When the reaction [C6H13S]* + MoCl5 → Cl* + [C6H13S]MoCl4 at a full inhibitor layer of hexanethiol (bound by HexSH → C6H13S* + ½ H2; 6.1 per nm²), less one molecule per cell, on clean W(110) (at a gas pressure of 10 Pa, in a 1.48 nm² simulation cell) is calculated with transition-state theory on rev-vdW-DF2//r2SCAN+rVV10 (remark: not checked against measurements; each molecule is taken to wait as the bound ion; from a constrained structure, not a true saddle; the adsorbed precursor is ionized, so this holds only at about one per cell; the reference layer relaxed to a lower form; the top may be a constrained point on the way into the layer; with estimated vibrations), the log10 of the net rate per site in s⁻¹, ignoring competing reactions (250 °C) is -22.0, the log10 of the net rate per site in s⁻¹, ignoring competing reactions (400 °C) is -12.5 and the log10 of the net rate per site in s⁻¹, ignoring competing reactions (550 °C) is -6.4. When the reaction Ti(NMe2)4 → C8H23N4Ti* + H* (by C-H scission; Ti(NMe2)4 = tetrakis(dimethylamido)titanium) on clean Ru(0001) (at a gas pressure of 10 Pa, in a 1.01 nm² simulation cell) is calculated with transition-state theory on rev-vdW-DF2//r2SCAN+rVV10 (remark: this method missed its lab check on sticking probabilities; crowded by its periodic images), the log10 of the net rate per site in s⁻¹, ignoring competing reactions (150 °C) is 4.2, the log10 of the net rate per site in s⁻¹, ignoring competing reactions (250 °C) is 4.2, the log10 of the net rate per site in s⁻¹, ignoring competing reactions (350 °C) is 4.1 and the log10 of the net rate per site in s⁻¹, ignoring competing reactions (450 °C) is 4.1.